CaEu4N3 (C2/m) by r2SCAN -> formation enthalpy -0.96 eV per atom
TlLuTe2 (R3m) by r²SCAN+rVV10 -> formation enthalpy -1.15 eV per atom